tetragonal YZrSb (P4/nmm) | PBEsol | ΔH<sub>f</sub> -0.9 eV per atom
L21 Co<sub>2</sub>FeIn | HSE06 | ΔH<sub>f</sub> -0.1 eV per atom
tetragonal ordered Ga<sub>0.5</sub>Al<sub>0.5</sub>Sb (I-42d) | LDA (remark: doubtful: it includes the strain energy of another functional's geometry) | ΔH<sub>f</sub> -0.1 eV per atom
monoclinic Y<sub>2</sub>ScAg<sub>3</sub>O<sub>6</sub> (C2/m) | r²SCAN+D3(BJ) (remark: doubtful: it includes the strain energy of another functional's geometry) | ΔH<sub>f</sub> -2.5 eV per atom
orthorhombic YScInN<sub>3</sub> (Imm2) | PET-OMat-S+D3(BJ) (machine-learned potential) | ΔH<sub>f</sub> -1.3 eV per atom
tetragonal Ti<sub>3</sub>AlN (P4/mbm) | PBEsol | ΔH<sub>f</sub> -1.1 eV per atom
CaAl2S4 (I422) | SG4 | ΔH<sub>f</sub> -1.3 eV per atom
IrCu5 (R32) | r2SCAN | ΔH<sub>f</sub> 0.1 eV per atom
orthorhombic ZrNbNiSi<sub>3</sub> (Amm2) | HSE06 | ΔH<sub>f</sub> -0.5 eV per atom
Ir6Al2B (Fm-3m) | r2SCAN | ΔH<sub>f</sub> -0.4 eV per atom
chalcopyrite CuGaSe2 (I-42d) | r²SCAN+D3(BJ) (remark: doubtful: it includes the strain energy of another functional's geometry) | ΔH<sub>f</sub> -0.6 eV per atom; vs measured: formation enthalpy -316.6 kJ/mol
cubic HgRhNiIn (F-43m) | MACE-MPA-0 (machine-learned potential) | ΔH<sub>f</sub> 0.0 eV per atom